DFT results

With r2SCAN meta-GGA, we obtain for the (11-1) facet of HgSiS2F6 (P-1) (remark: perhaps lowered by a distortion) a surface energy of 0.21 J/m2.
With r2SCAN meta-GGA, we obtain for the (110) facet of Ba2Co3O8 (I-42m) (remark: may be polar) a surface energy of 0.52 J/m2.
With r2SCAN meta-GGA, we obtain for the (10-1) surface of Zr4V3CrAs4 (P21/m) a surface energy of 1.85 J/m2.
With r²SCAN+rVV10, we obtain for the (211) facet of Bi3Ga4As (P-43m) a surface energy of 0.67 J/m2.
Calculations on the (102) facet of IrRhMn (P4/mmm) with r2SCAN meta-GGA yield a surface energy of 2.66 J/m2.
Calculations on the (01-12) facet of barium zincate (P3_121) with r2SCAN meta-GGA yield a surface energy of 0.84 J/m2.
With r²SCAN+rVV10, we obtain for the (10-2) surface of Te2O4I (P-1) a surface energy of 0.26 J/m2.
With r2SCAN meta-GGA, we obtain for the (110) surface of TiMoFe4 (F-43m) a surface energy of 2.61 J/m2.
With r2SCAN meta-GGA, we obtain for the (01-13) surface of Co2Rh3 (P-3m1) a surface energy of 2.18 J/m2.
With r2SCAN meta-GGA, we obtain for the (015) facet of Li7SbTe2 (Imm2) a surface energy of 0.35 J/m2.
Calculations on the (111) facet of AgPd2Ni (P4/mmm) with r2SCAN meta-GGA yield a surface energy of 1.29 J/m2.
With r2SCAN meta-GGA, we obtain for the (311) surface of Hf3Mn3C (Fd-3m) a surface energy of 2.31 J/m2.
With r2SCAN meta-GGA, we obtain for the (112) facet of Ca4P2Te (I-42d) a surface energy of 0.76 J/m2.
Calculations on the (0001) facet of Mg2CaP2 (P-3m1) with r2SCAN meta-GGA yield a surface energy of 0.77 J/m2.
Calculations on the (10-17) facet of Mn4NbZr (R3m) with r²SCAN+rVV10 yield a surface energy of 2.47 J/m2.
With r2SCAN meta-GGA, we obtain for the (320) facet of potassium hexafluoroniobate (Fm-3m) a surface energy of 0.14 J/m2.
With r2SCAN meta-GGA, we obtain for the (210) facet of Os2Al2SrBa3O12 (Pn-3m) (remark: perhaps lowered by a distortion) a surface energy of 1.47 J/m2.
Calculations on the (103) facet of RbLiN2O6 (I-42d) with r2SCAN meta-GGA (remark: may be polar) yield a surface energy of 0.18 J/m2.
Calculations on the (10-11) facet of ScCaCCl (P6_3mc) with r2SCAN meta-GGA (remark: may be polar) yield a surface energy of 1.05 J/m2.
With r2SCAN meta-GGA, we obtain for the (21-30) facet of V4CP2 (P-62m) a surface energy of 2.34 J/m2.
With r2SCAN meta-GGA, we obtain for the (100) surface of VCo3Pd2 (C2/m) a surface energy of 1.93 J/m2.
With r²SCAN+rVV10, we obtain for the (201) facet of BiCdNa (Pnma) a surface energy of 0.44 J/m2.
Calculations on the (201) facet of Fe2CuO2F4 (P4_2/mnm) with r²SCAN+rVV10 yield a surface energy of 1.11 J/m2.
Calculations on the (111) facet of Ga3Ni8Ti5 (Pm-3m) (spin-unpolarized) with DFT (PBEsol) yield a surface energy of 2.11 J/m2.